{"formula": "α-cristobalite SiO2(101) with a surface NH2 density of 4.9 nm⁻²", "case": "N atom (in C9H24HfN3; bonded to 2 C and Hf; accepting an H bond from N) of the adsorbed product of the step N-H* + Hf(NEtMe)4 → N-Hf(NEtMe)3* + HNEtMe, 0.61 nm⁻² coverage", "xc": "r2SCAN ΔSCF on r2SCAN+rVV10 geometries", "remark": "its lab check passed, but had no case like this; one of several forms of this termination; the surface is metastable, as it has a lower form; the product may have lower forms", "nitrogen 1s ionisation energy referred to the adsorbate-free surface's vacuum level after calibration against a single measured line [eV]": 402.03}
{"formula": "OH-terminated amorphous Al2O3 (7.2 OH nm⁻²)", "case": "N atom (in C10H31N5Ta; bonded to 2 C and Ta; one of 4 alike) of reacted Ta(NMe2)5 (turned into C10H31N5Ta (with H from the slab, on O)), 0.45 nm⁻² coverage", "xc": "HSE06 ΔSCF on r2SCAN+rVV10 geometries", "remark": "its lab check passed, but had no case like this; one small patch, and a learned potential made the glass; the surface is metastable, as it has a lower form; other products may be lower", "nitrogen 1s ionisation energy referred to the adsorbate-free surface's vacuum level after calibration against a single measured line [eV]": 402.95}
{"formula": "dimerized Si(100) (2×1) fully covered by NH2/H pairs, one per dimer, with the NH2 groups in line along one side of the row", "case": "surface N atom (bonded to 2 H and Si, and to Hf of the adsorbate; level with the adsorbate-free surface's top heavy atom; one of 2 alike) beside intact adsorbed HfCl4, 0.85 nm⁻² coverage", "xc": "PBEsol ΔSCF on r2SCAN+rVV10 geometries", "remark": "its lab check passed, but had no case like this", "nitrogen 1s ionisation energy referred to the adsorbate-free surface's vacuum level after calibration against a single measured line [eV]": 403.03}
{"formula": "AlN(10-10) with one NH2 on each surface Al atom and one H on each surface N atom", "case": "surface N atom (bonded to 2 H and Al, and to Al of the adsorbate; donating 2 H bonds to N; level with the adsorbate-free surface's top heavy atom) beside the adsorbed product of the step N-H* + AlMe2(OiPr) → N-AlMe(OiPr)* + CH4, 1.08 nm⁻² coverage", "xc": "r2SCAN ΔSCF on r2SCAN+rVV10 geometries", "remark": "its lab check passed, but had no case like this; the product may have lower forms", "nitrogen 1s ionisation energy referred to the adsorbate-free surface's vacuum level after calibration against a single measured line [eV]": 402.67, "binding energy offset of the nitrogen 1s photoemission peak from the substrate's own peak [eV]": 1.81, "N 1s XPS shift due to initial-state effects, measured from the substrate's own peak [eV]": 0.79, "N 1s final-state shift vs. the substrate line [eV]": 1.02}
{"formula": "β-Si3N4(0001) with 6.0 NH2 and 6.0 NH per nm²", "case": "N atom (in C2H7GaN; bonded to 2 H and Ga; accepting 2 H bonds from N, donating an H bond to N) of the adsorbed product of the step N-GaEt2* + NH3 → N-GaEt(NH2)* + C2H6 (earlier: GaEt3 binds at N-H and loses Et as C2H6), coverage 0.67 per nm²", "xc": "HSE06 ΔSCF on r2SCAN+rVV10 geometries", "remark": "its lab check passed, but had no case like this; the product may have lower forms", "nitrogen 1s ionisation energy referred to the adsorbate-free surface's vacuum level after calibration against a single measured line [eV]": 401.23, "binding energy offset of the nitrogen 1s photoemission peak from the substrate's own peak [eV]": 0.79}
{"formula": "bare TiN(100) surface", "case": "N atom (bonded to 3 C, and to Ti of the surface) of intact adsorbed NEt3, 0.86 nm⁻² coverage", "xc": "RPBE ΔSCF on r2SCAN+rVV10 geometries", "remark": "its lab check passed, but had no case like this; the hole is probably overscreened in this small cell", "N 1s binding energy (referenced to the Fermi level, calibrated to one measured line) [eV]": 400.93, "binding energy offset of the nitrogen 1s photoemission peak from the substrate's own peak [eV]": 3.71}
{"formula": "0.25 ML O(hcp)/Ru(0001)-(2×2)", "case": "N atom (bonded to 3 C and Al) of intact adsorbed AlH3(NMe3), 0.99 nm⁻² coverage", "xc": "RPBE ΔSCF on r2SCAN+rVV10 geometries", "remark": "its lab check passed, but had no case like this; at best metastable, as a reacted form is lower; the hole is probably overscreened in this small cell", "N 1s binding energy (referenced to the Fermi level, calibrated to one measured line) [eV]": 400.29}
{"formula": "bare Cu(111) surface", "case": "N atom (bonded to 2 C, and to Cu of the surface) of intact adsorbed imidazole, 1.14 nm⁻² coverage", "xc": "r2SCAN ΔSCF on r2SCAN+rVV10 geometries", "remark": "its lab check passed, but had no case like this; the hole is probably overscreened in this small cell", "N 1s binding energy (referenced to the Fermi level, calibrated to one measured line) [eV]": 399.71}
{"formula": "bare TiSi2 (001) substrate (C54 phase)", "case": "N atom (bonded to 2 C and Hf, and to Ti of the surface; one of 2 alike) of intact adsorbed HfCp(NMe2)3, 0.64 nm⁻² coverage", "xc": "r2SCAN ΔSCF on r2SCAN+rVV10 geometries", "remark": "its lab check passed, but had no case like this; the thin slab distorts; the surface is metastable, as it has a lower form; partly dissociated, with a bond stretched by over 18%", "N 1s binding energy (referenced to the Fermi level, calibrated to one measured line) [eV]": 398.48}
{"formula": "wurtzite (B4) ZnO with a bare (10-10) surface", "case": "N atom (in C2H6N; bonded to 2 C, and to 2 Zn of the surface; one of 2 alike) of the adsorbed product of the step Hf(NMe2)3* → Hf(NMe2)2* + NMe2* (earlier: Hf(NMe2)4 dissociates at its bond to NMe2), 0.75 nm⁻² coverage", "xc": "r2SCAN ΔSCF on r2SCAN+rVV10 geometries", "remark": "its lab check passed, but had no case like this; the product may have lower forms", "nitrogen 1s ionisation energy referred to the adsorbate-free surface's vacuum level after calibration against a single measured line [eV]": 403.56}
{"formula": "bare Mo(110)", "case": "N atom (bonded to 3 Si, and to Mo of the surface) of intact adsorbed trisilylamine, coverage 0.89 per nm²", "xc": "RPBE ΔSCF on r2SCAN+rVV10 geometries", "remark": "its lab check passed, but had no case like this; partly dissociated, with a bond stretched by over 18%; at best metastable, as a reacted form is lower", "N 1s binding energy (referenced to the Fermi level, calibrated to one measured line) [eV]": 397.40}
{"formula": "pristine (010) facet of Pnma NiSi (smallest lattice constant b)", "case": "N atom (bonded to 3 C and Al) of intact adsorbed AlH3(NMe3), 0.89 nm⁻² coverage", "xc": "r2SCAN ΔSCF on r2SCAN+rVV10 geometries", "remark": "its lab check passed, but had no case like this; the thin slab distorts; the surface is metastable, as it has a lower form; at best metastable, as a reacted form is lower; the hole is probably overscreened in this small cell", "N 1s binding energy (referenced to the Fermi level, calibrated to one measured line) [eV]": 402.12}
{"formula": "hydroxylated monoclinic ZrO2(-111), with 4.5 bridging OH per nm²", "case": "N atom (in C11H24HfN3; bonded to 2 C and Hf; N-C 1.44 to 1.45 Å, N-Hf 2.04 Å) of reacted HfCp(NMe2)3 (turned into C11H24HfN3 (with H from the slab, on O)), coverage 0.75 per nm²", "xc": "PBEsol ΔSCF on r2SCAN+rVV10 geometries", "remark": "its lab check passed, but had no case like this; other products may be lower", "nitrogen 1s ionisation energy referred to the adsorbate-free surface's vacuum level after calibration against a single measured line [eV]": 402.62}
{"formula": "a-HfO2 on a-InGa3Zn2O8", "case": "added N atom (bonded to 1 O at 1.49 Å, 2 Ga at 1.97 Å and 1 In at 2.31 Å; 6.7 Å into the amorphous InGa3Zn2O8 from the interface) at an O vacancy with added N (charge +1; 6.7 Å into the amorphous InGa3Zn2O8 from the interface) in a stack", "xc": "PBEsol ΔSCF on HSE06 geometries", "remark": "atoms' shifts narrowly missed their lab check; one small model of the interface; includes a wider rearrangement of the stack", "N 1s BE vs. amorphous InGa3Zn2O8 VBM (calibrated to one measured line) [eV]": 397.97}
{"formula": "bare CoSi2(111), ending in a Si-Co-Si trilayer", "case": "N atom (bonded to N, and to Si and Co of the surface) of intact adsorbed N2O, coverage 0.91 per nm²", "xc": "PBEsol ΔSCF on r2SCAN+rVV10 geometries", "remark": "its lab check passed, but had no case like this; at best metastable, as a reacted form is lower", "N 1s binding energy (referenced to the Fermi level, calibrated to one measured line) [eV]": 398.71}
{"formula": "Si3N4 on polar-face GaN", "case": "mean line of the regular N atoms inside the amorphous Si3N4 in a stack", "xc": "PBEsol ΔSCF on HSE06 geometries", "remark": "one small model of the interface; includes this model's interface dipole", "N 1s BE referenced to the GaN VBM (calibrated to a single experimental peak) [eV]": 396.26}
{"formula": "hydroxyl-covered MgO(111) bearing 13.1 bridge-bonded OH per nm²", "case": "N atom (in C6H18HfN3; bonded to 2 C and Hf; accepting an H bond from O; one of 3 alike) of the adsorbed product of the step O-H* + Hf(NMe2)4 → O-Hf(NMe2)3* + HNMe2, 1.09 nm⁻² coverage", "xc": "r2SCAN ΔSCF on r2SCAN+rVV10 geometries", "remark": "its lab check passed, but had no case like this; the product may have lower forms", "nitrogen 1s ionisation energy referred to the adsorbate-free surface's vacuum level after calibration against a single measured line [eV]": 400.30}
{"formula": "amorphous HfO2 with 6.7 OH per nm²", "case": "N atom (bonded to 2 C and Zr; accepting an H bond from O) of intact adsorbed Zr(NMe2)4, coverage 0.84 per nm²", "xc": "PBEsol ΔSCF on r2SCAN+rVV10 geometries", "remark": "its lab check passed, but had no case like this; one small patch, and a learned potential made the glass; at best metastable, as a reacted form is lower; a bond of the surface opens", "nitrogen 1s ionisation energy referred to the adsorbate-free surface's vacuum level after calibration against a single measured line [eV]": 402.74}
{"formula": "amorphous InGaZnO4 with 6.9 OH per nm²", "case": "N atom (bonded to H and 2 C, and to Ga of the surface; donating an H bond to O) of intact adsorbed HNMe2, coverage 0.86 per nm²", "xc": "PBEsol ΔSCF on r2SCAN+rVV10 geometries", "remark": "its lab check passed, but had no case like this; one small patch, and a learned potential made the glass; the surface is metastable, as it has a lower form", "nitrogen 1s ionisation energy referred to the adsorbate-free surface's vacuum level after calibration against a single measured line [eV]": 405.03}
{"formula": "monoclinic HfO2(010) between TiN(001) electrodes with 3.7 more O per nm²", "case": "N atom (bonded to 4 Ti at 1.94 to 2.32 Å and 1 La at 2.34 Å; bonded to the added La; in the electrode's outer plane) at La on Ti's site (0.5 Å outside the electrode's outer plane) in a stack", "xc": "r2SCAN ΔSCF", "remark": "atoms' shifts narrowly missed their lab check; one small model of the interface", "N 1s binding energy relative to the Fermi level, calibrated to one measured line [eV]": 396.07, "N 1s binding energy shift with respect to the average peak position within the electrode without the defect [eV]": -1.09}
{"formula": "bare Rh(111) surface", "case": "N atom (in C8H24N4Ta; bonded to 2 C and Ta; N-C 1.44 to 1.46 Å, N-Ta 2.04 Å) of reacted Ta(NMe2)5 (split into C8H24N4Ta (on Rh) and C2H6N (on Rh)), 1.01 nm⁻² coverage", "xc": "r2SCAN ΔSCF on r2SCAN+rVV10 geometries", "remark": "its lab check passed, but had no case like this; other products may be lower", "N 1s binding energy (referenced to the Fermi level, calibrated to one measured line) [eV]": 397.93}
{"formula": "bare Ir(111) surface", "case": "N atom (in C3H9AlN; bonded to 3 C and Al) of reacted AlH3(NMe3) (split into C3H9AlN (on Ir) and 3 × H (on Ir)), 0.98 nm⁻² coverage", "xc": "r2SCAN ΔSCF on r2SCAN+rVV10 geometries", "remark": "its lab check passed, but had no case like this; other products may be lower; the hole is probably overscreened in this small cell", "N 1s binding energy (referenced to the Fermi level, calibrated to one measured line) [eV]": 402.40}